Computed values

[HSE06 ΔSCF] monoclinic HfO2(001)/amorphous SiO2 stack, Si atom (bonded to 3 O at 1.55 Å; 2.1 Å from the defect's centre; 6.0 Å into the amorphous SiO2 from the interface) at an O vacancy (charge +2; 6.2 Å into the amorphous SiO2 from the interface) in a stack (remark: atoms' shifts narrowly missed their lab check; one small model of the interface; includes a wider rearrangement of the stack; atoms move off their sites; the frozen core made Si's shifts 12% too large in test molecules; not converged with the cell's size): Si 2p CLS vs. the same atom with the defect absent = 2.59 eV
[HSE06 on r2SCAN geometries] indium zinc oxide (amorphous, 5 In per 1 Zn), O atom (bonded to 4 In; 2.91 Å from the defect) at an O vacancy with one H 3.7 Å away (charge -1; as H on metal; the missing O was bonded to 3 In; the metals nearest to the vacant site are In at 1.9 Å, In at 2.0 Å, In at 2.4 Å, In at 2.7 Å and Zn at 4.0 Å) (remark: such values missed their lab check; a learned potential made the glass; the structure isn't a minimum in HSE06; it may ionize in a larger cell; metals trap two of the electrons, and in HSE06 such forms are almost never as stable as charge +1; the sign means little, as η is near 1): C_Q(¹⁷O) = -1.34 MHz
[r2SCAN on HSE06 geometries] 4H-SiC [P63mc, #186], Mg atom occupying a Si lattice site complexed with an Al atom occupying a Si lattice site, 4H polytype, charge 0, spin 3/2, on the hexagonal site of Si and the quasi-cubic site of Si, about Cs symmetry, nucleus: C with 3 Si at 1.86 to 1.87 Å and 1 Mg at 2.12 Å, 3.53 Å from the atom with the most spin: N↑ − N↓ in the atom's Voronoi cell = 0.452 electrons
[harmonic transition-state theory on rev-vdW-DF2] the reaction SiH3N(CH3)2* → N(CH3)2* + SiH3* on Si-terminated CoSi2(111) precovered with 1.8 PF3 per nm², 1.12 nm² cell (remark: this method missed its lab check on clean surfaces' barriers; a lower path may have been missed; may be too fast, as any rise to the separated fragments isn't counted): log10 of the forward rate constant in s⁻¹ at 200 °C = 8.4, log10 of the forward rate constant in s⁻¹ at 300 °C = 9.1, log10 of the forward rate constant in s⁻¹ at 400 °C = 9.5
[harmonic transition-state theory on rev-vdW-DF2] CH3CH(CH3)OH* → CH3CH(CH2)OH* + H* on Mo(110) precovered with 2.7 CH2CHCH2/nm², cell cross-section 1.12 nm^2 (remark: this method missed its lab check on clean surfaces' barriers; may be too fast, as any rise to the separated fragments isn't counted): log10 of the forward rate constant in s⁻¹ at 200 °C = 3.1, log10 of the forward rate constant in s⁻¹ at 300 °C = 4.7, log10 of the forward rate constant in s⁻¹ at 400 °C = 5.8
[r2SCAN+rVV10] amorphous HfO2 surface model (OH coverage = 6.7 nm⁻²), band of the O-H stretch of OH bonded to Hf (one mode per cell) at the reacting site before the step O-H* + HfCl4 → O-HfCl3* + HCl, supercell cross-section 1.2 nm² (remark: one small patch, and a learned potential made the glass): average length of the stretching bonds = 0.959 angstrom, Cartesian interatomic force constant along the bond = 50.8 eV/Å²
[DD-PBE0 on HSE06 geometries] β-Si3N4 [P63/m, #176], Ge atom occupying a Si lattice site complexed with a C atom occupying a Si lattice site, charge +1, spin 1/2, about C1 symmetry, nucleus: Si with 4 N at 1.72 to 1.73 Å, 1.72 Å from the atom with the most spin: N↑ − N↓ in the atom's Voronoi cell = 0.011 electrons
[LAK on r2SCAN geometries] indium gallium oxide (amorphous, 2 In per 1 Ga), O atom (bonded to 3 In and 1 Ga; 3.76 Å from the defect) at an O vacancy holding one H (charge -1; as H on metal; the missing O was bonded to 2 In and 1 Ga; nearest metals Ga at 1.9 Å, In at 2.1 Å, In at 2.3 Å, In at 3.2 Å and Ga at 3.3 Å) (remark: such values missed their lab check; a learned potential made the glass; metals trap two of the electrons, and in HSE06 such forms are almost never as stable as charge +1): C_Q(¹⁷O) = -1.27 MHz
[DD-PBE0] hydrogen interstitial defect in a-In-W-O, In/W = 14/1, number of atoms: 156, sample index: 6 (remark: a learned potential made the glass; not checked against measurements): E_CBM − ε(+1/-1) for the lowest-energy site at each q (hydride only at q = -1) = -0.99 eV, defect level +1/-1 below EC (positive = below the CBM), with each charge state at its minimum-energy site = -0.73 eV
[LAK with a full core hole on r2SCAN geometries] gallium zinc oxide (amorphous, 1 Ga per 2 Zn), O atom (of a hydroxyl; neighbours Zn at 2.04 Å (which has 4 O), Zn at 2.05 Å (4 O), Zn at 2.12 Å (4 O); H at 0.979 Å; 0.98 Å from the defect) at interstitial H (charge +1; as a hydroxyl; nearest metals Zn at 2.3 Å, Zn at 2.4 Å, Ga at 2.5 Å, Zn at 2.5 Å and Zn at 2.5 Å), 1 eV broadening, energies calibrated against the measured ZnO peak (remark: such values missed their lab check; a learned potential made the glass): oxygen K-edge photoabsorption onset (defined by σ reaching 0.25 Mb) = 533.71 eV, O K-edge absorption centroid position in the 528–548 eV window = 539.25 eV, O K-edge XAS peak position (1st of 2 peaks) = 536.7 eV, energy of the 2nd of 2 maxima in the oxygen K-edge X-ray absorption spectrum = 538.9 eV
[LAK on r2SCAN geometries] non-crystalline In–Ga–Zn oxide with [In]:[Ga]:[Zn] = 1:4:1, O atom (bonded to 2 Ga and 2 Zn at 1.88 to 2.15 Å), pristine structure from quench run 7 (remark: such values missed their lab check; a learned potential made the glass): C_Q(¹⁷O) = -1.48 MHz
[transition-state theory on PBEsol with r2SCAN+rVV10's prefactor] single Co adatom on a coherently strained Pd bilayer on a substrate of Ru(0001) (remark: not checked against measurements; the added element's arrangement is assumed; only a scale, as the barrier is under 3 kT): hop frequency per pathway in the easiest direction at 250 °C = 9.5e+10 s⁻¹, hop frequency per pathway in the easiest direction at 400 °C = 1.7e+11 s⁻¹
[rev-vdW-DF2] α-cristobalite SiO2(101) surface with 4.9 single silanol groups per nm², band of the bend of OH bonded to Si (the higher in wavenumber of 2 such; one mode per cell) at the reacting site before the step Ta-O-H* + HfCl4 → Ta-O-HfCl3* + HCl (earlier: TaCl5 binds at O-H and loses Cl as HCl, then H2O replaces the grafted group's Cl with OH, releasing HCl (four times)), supercell cross-section 1.6 nm² (remark: not checked against measurements): surface-normal component of the infrared intensity per cell = 33 km/mol
[harmonic transition-state theory on RPBE//rev-vdW-DF2] step Si(CH3)(CHCH2)* → SiCH3* + CH2CH* on the θ phase of CuAl2, (101) facet, Al/Cu-terminated (remark: the surface itself rearranges): log10 of the forward rate constant in s⁻¹ at 200 °C = 7.5, log10 of the forward rate constant in s⁻¹ at 300 °C = 8.6, log10 of the forward rate constant in s⁻¹ at 400 °C = 9.3, lg(k_rev/s⁻¹) at 300 °C, site-normalised, unit coverages = 4.7
[r²SCAN] regular Si-Si bond with added H and Cl near the interface of nitrided SiO2 on Si(001), d_int = 1.2 Å (in Si, from interface #1) (remark: one site in one model; not checked against measurements): energy to remove the bound H and Cl as free atoms at constant charge 0 = 4.72 eV, binding energy (positive if bound) relative to a free H atom and a free Cl atom (Fermi level at the VBM of Si) = 4.72 eV, binding energy (positive if bound) relative to a free H atom and a free Cl atom (Fermi level at mid-gap of Si) = 4.72 eV, binding energy (positive if bound) relative to a free H atom and a free Cl atom (Fermi level at the CBM of Si) = 4.72 eV
[harmonic transition-state theory on RPBE//rev-vdW-DF2] reaction Ir(CH2CHCHCH2)(Cp)* + O* → Ir(CH2CHCHCH2)* + cyclo[CH(O)CHCHCHCH]* on Ir(211) (remark: the path may rise further; only an estimate, as no saddle converged): lg(k_rev/s⁻¹) at 300 °C, site-normalised, unit coverages = -16.6
[TASK on r2SCAN geometries] AlN (P63mc) with C on 6.25% of the Al sites (3.0×10²¹ cm⁻³), periodic array of neutral dopants, at the undoped r2SCAN lattice, site symmetry m, no spin-orbit coupling (remark: not checked against measurements): calculated mean in-gap impurity-band position ⟨EIB⟩ − E_VBM (minority spin) = 0.65 eV, calculated bottom of the in-gap minority-spin impurity band, measured from the valence band maximum = 0.33 eV, calculated energy from the top of the valence band to the top of the minority-spin impurity band within the bandgap = 0.81 eV, minority-spin (↓) in-gap IB filling = 100 %, fraction of the minority-spin in-gap impurity band localized on C = 2 %, projection of the spin-down (minority) in-gap impurity band onto the atoms adjacent to C = 70 %
[a mean-field microkinetic model on optB88-vdW//rev-vdW-DF2 (worse than guessing on published processes)] thermal ALD of NiSi2 on Si-terminated NiSi2(111) from Ni(tmeda)Cl2, then Si2Cl6, then H2, doses: 10 Pa for 2 s then 100 Pa for 10 s then 100 Pa for 10 s, with 5 s purges, tmeda: tetramethylethylenediamine (remark: this model missed its lab check; growth from the precursor alone may be false; the model has no sink for the precursor's carbon, so any that stays limits growth; some by-products' volatility is assumed; saturation is unsure, as dense layers rebuild the surface; no growth of NiSi2; that may be false, as this functional puts deposition too far uphill): net areal density of Ni atoms added per cycle at 200 °C = 0.0080 atoms/nm²
[r²SCAN] non-crystalline In–Ga–Zn oxide with [In]:[Ga]:[Zn] = 1:3:2, O atom (bonded to 1 Ga and 2 Zn; 3.07 Å from the defect) at an O vacancy (charge 0; the missing O was bonded to 2 Ga and 1 Zn; nearest metals Ga at 1.5 Å, Ga at 1.5 Å, Zn at 2.0 Å, Ga at 2.9 Å and Zn at 3.5 Å) (remark: such values missed their lab check; a learned potential made the glass): C_Q(¹⁷O) = 4.51 MHz, quadrupolar asymmetry parameter ηQ = 0.57
[PBEsol] Ge(001)-2×1 surface without adsorbates, band of the Ge-H stretch of GeH bonded to three Ge (one mode per cell) at the reacting site after the step PH3(g) → PH2* + H* (at the two atoms of one dimer (bare Ge and bare Ge)), supercell cross-section 2.6 nm² (remark: the product may have lower forms): ω_harm = 1991 cm⁻¹
[rev-vdW-DF2] Rh(EtCp)(chd) adsorbed on Rh(211) precovered with 1.1 (EtCp) per nm², 1.78 nm² cell, chd: 1,3-cyclohexadiene (remark: an adsorbate's ring lies on the surface, and has nearly left its metal): shortest bond from adsorbate Rh to surface Rh = 2.68 angstrom, closest C(ads)–Rh(surf) contact = 2.15 angstrom, closest H(ads)–Rh(surf) contact = 1.99 angstrom, d_max(C-C) within the adsorbate = 1.54 angstrom, longest Rh–C bond in the adsorbed species = 2.39 angstrom
[r2SCAN+rVV10] short-circuited TiN(111)/Pca2_1-Hf0.5Zr0.5O2(001)/TiN(111) heterostructure with each electrode terminated by its Ti plane, 8 cation planes thick, ordered alloy, rock-salt TiN strained to fit the film, abrupt single-domain model, polarization counted from cubic fluorite, with V in place of all the outermost cations and 1/2 O added for each outermost cation at its top interface, polarized away from the top interface, planes counted from the interface that the polarization points away from (remark: not checked against measurements; some inner layers became distorted): out-of-plane polar cation–anion displacement in cation layer 1 = 0.15 angstrom, out-of-plane polar cation–anion displacement in cation layer 2 = 0.10 angstrom, out-of-plane polar cation–anion displacement in cation layer 3 = 0.18 angstrom, out-of-plane polar cation–anion displacement in cation layer 4 = 0.19 angstrom, out-of-plane polar cation–anion displacement in cation layer 5 = 0.19 angstrom, out-of-plane polar cation–anion displacement in cation layer 6 = 0.19 angstrom
[r²SCAN] amorphous In-Ga oxide (In:Ga = 1:5), Ga atom (bonded to 5 O; 3.97 Å from the defect) at interstitial H (charge -1; as a hydroxyl; nearest metals Ga at 2.6 Å, In at 2.7 Å, Ga at 2.8 Å, Ga at 2.9 Å and Ga at 3.2 Å) (remark: such values missed their lab check; a learned potential made the glass; metals trap two of the electrons, and in HSE06 such forms are almost never as stable as charge +1; includes a lasting rearrangement of the glass; the sign means little, as η is near 1): ⁷¹Ga QCC (C_Q) = -21.7 MHz, quadrupolar asymmetry parameter ηQ = 0.92
[PBEsol on r2SCAN geometries] amorphous Ta75Si25 with one Ta atom replaced by Mg, average over sites (remark: not checked against measurements; a learned potential made the glass; some hops end in hardly any well; sites were chosen for an easy hop of the host's atom): jump barrier into an adjacent tantalum vacancy = 0.13 eV, vacancy-hop activation energy relative to Ta self-diffusion (migration barrier difference minus binding energy) = -0.67 eV
[HSE06 on r2SCAN+rVV10 geometries] Ga-doped m-ZrO2 (P21/c), 6.25 cat% Ga, with 1.56% compensating O vacancies, lattice-matched to the polar phase's (001) plane under -2% biaxial strain, own minimum-energy orientation, cation disorder from a single Zr30Ga2O63 SQS (remark: not checked against measurements): highest occupied electronic level measured from that of the polar Pca2_1 film, with energies lined up at the anions = -0.10 eV, ΔE_CBM vs polar Pca21 film (anion alignment) = -0.15 eV
[r2SCAN+rVV10] a free-standing (111) film of 6 cation layers cut from polar orthorhombic (Pca21) ZrO2, polar axis c, 1×2 cell, with 2 × (OH⁻ added on the positive face and H⁺ added on the negative face), doped with 2 Al for Zr and 1 O vacancy per 92 Å² cell, dopants in the outermost cation layer at the polarization's positive face (remark: not checked against measurements; includes a lasting rearrangement of the host): mean bond-vector displacement upon doping in cation plane 1, counted from the positive polarization face = 0.57 angstrom, mean bond-vector displacement upon doping in cation plane 2, counted from the positive polarization face = 0.18 angstrom, mean bond-vector displacement upon doping in cation plane 3, counted from the positive polarization face = 0.05 angstrom, mean bond-vector displacement upon doping in cation plane 4, counted from the positive polarization face = 0.01 angstrom, mean bond-vector displacement upon doping in cation plane 5, counted from the positive polarization face = 0.00 angstrom, mean bond-vector displacement upon doping in cation plane 6, counted from the positive polarization face = 0.00 angstrom
[HSE06 on r2SCAN geometries] amorphous In-Ga-Zn oxide (In:Ga:Zn = 1:1:2), O atom (bonded to 3 In and 1 Zn; 3.49 Å from the defect) at an O vacancy (charge +2; the missing O was bonded to 1 In and 2 Ga; nearest metals Ga at 1.8 Å, In at 2.4 Å, Ga at 2.7 Å, Ga at 3.2 Å and In at 3.6 Å) (remark: such values missed their lab check; a learned potential made the glass): C_Q(¹⁷O) = 1.81 MHz
[ωB97M-V/SMD//B3LYP-D4 with 12 explicit outer waters and a learned potential's vibrations] aqueous conversion of [Ru(H2PO4)2(OH)(H2O)3] (octahedral, doublet, ligand bound by 2 phosphoryl O, protonated at phosphoryl O ×4) to [Ru(HPO4)(H2PO4)(H2O)4] (octahedral, doublet, ligand bound by 2 phosphoryl O, protonated at phosphoryl O ×3), balanced by liquid water; ligand, in any protonation state: phosphate (remark: not checked against measurements; unsure by about 10 kJ/mol): standard Gibbs free energy change at 25 °C = 3.0 kJ/mol
[r²SCAN] amorphous In-Ga-Zn oxide (In:Ga:Zn = 1:2:1), O atom (bonded to 2 Ga and 1 Zn; to 2 Ga and 2 Zn without the defect; 2.07 Å from the defect) at an O vacancy (charge +2; the missing O was bonded to 2 Ga and 1 Zn; nearest metals Zn at 2.1 Å, Ga at 2.3 Å, Ga at 2.9 Å, Ga at 3.0 Å and Zn at 3.7 Å) (remark: such values missed their lab check; a learned potential made the glass): C_Q(¹⁷O) = 5.98 MHz, quadrupolar asymmetry parameter ηQ = 0.49
[DD-PBE0 on HSE06 geometries] β-Ga2O3 [C2/m], Ti on Ga's site next to interstitial H, charge +1, spin 1/2, on the Ga site with 6 O at a mean 2.00 Å, about C1 symmetry, nucleus: Ga with 4 O at 1.83 to 1.88 Å, 3.46 Å from the atom with the most spin: ⁶⁹Ga quadrupole coupling constant = 17.7 MHz, N↑ − N↓ in the atom's Voronoi cell = 0.001 electrons
[PBEsol + non-self-consistent spin-orbit coupling on rescaled r2SCAN geometries] PtAl2 [Fm-3m, #225], freestanding NW (wire axis ∥ [110], D = 1.46 nm), 41 atoms per unit cell, composition Al27Pt14, T = 300 K, transport along the wire axis (remark: not checked against measurements): ballistic electrical conductance for a chemical potential shift of -0.2 eV = 9.00 G₀, ballistic electrical conductance for a chemical potential shift of -0.1 eV = 9.57 G₀, ballistic electrical conductance for a chemical potential shift of +0.1 eV = 9.39 G₀, ballistic electrical conductance for a chemical potential shift of +0.2 eV = 10.5 G₀
[HSE06] Si, substitutional Sb atom complexed with a substitutional Au atom, charge 0, spin 1, about C3v symmetry, nucleus: Sb with 3 Si at 2.52 to 2.53 Å and 1 Au at 2.62 Å, part of the defect, 2.62 Å from the atom with the most spin (remark: the ground state is unsure): f-orbital spin population in the atom's PAW sphere = 0.001 electrons